Computed values

the first transition state in the aqueous oxidation of the Ge-Si bond of Ge(SiH3)2(OH)-SiH3 (a cluster model of SiGe) by H2O2 with NH3 (3 further explicit waters, etchant at 1 mol/L, its parts already together, multistep oxidation; at this point: Si-O forms and H transfer) was studied in ωB97M-V/SMD//B3LYP-D4, where its Wiberg bond index of the Ge–Si bond to the leaving group equals 0.95, its IAO net charge q(Ge) of the central atom equals 0.31 e and its q_IAO(leaving Si) equals 0.47 e.